DFT results

LaMnRuP2 in I-4m2, (100) surface, 8.0 Å film | PBEsol+DMFT | largest paramagnetic-state d-shell local moment at long times 2.701 μ_B | largest instantaneous d-shell moment m_inst 3.030 μ_B
MnHf₂Ba₃O₉ in P3̄m1 | PBEsol+DMFT | largest paramagnetic-state d-shell local moment at long times 2.981 μ_B | largest instantaneous d-shell moment m_inst 3.181 μ_B
MnSb₂S₄ in P1̄ | PBEsol+DMFT (remark: not the ground state) | largest paramagnetic-state d-shell local moment at long times 4.783 μ_B | largest instantaneous d-shell moment m_inst 4.806 μ_B
Fe₆SiGe₂ in P6̄2m | PBEsol+DMFT | largest paramagnetic-state d-shell local moment at long times 1.687 μ_B | largest instantaneous d-shell moment m_inst 2.238 μ_B | quasiparticle mass enhancement 3.481
HfFeIrGa in F-43m, (110) surface, 8.7 Å film | PBEsol+DMFT | largest paramagnetic-state d-shell local moment at long times 1.916 μ_B | largest instantaneous d-shell moment m_inst 2.373 μ_B | quasiparticle mass enhancement 2.997
Zn₃Ni₁₂W in P4/mmm, cobalt substituting for nickel (site 4 of 5), 4.17% Co doping | PBEsol+DMFT | largest paramagnetic-state d-shell local moment at long times 0.260 μ_B | largest instantaneous d-shell moment m_inst 1.456 μ_B
Fe6GaAl in P4/mmm, Ni substituting for Fe (next to 4 Al and 8 Fe), 16.7% Ni | PBEsol+DMFT | largest paramagnetic-state d-shell local moment at long times 1.883 μ_B | largest instantaneous d-shell moment m_inst 2.370 μ_B
Sc2CrSbO8 in Cmmm | PBEsol+DMFT | largest paramagnetic-state d-shell local moment at long times 1.126 μ_B | largest instantaneous d-shell moment m_inst 1.859 μ_B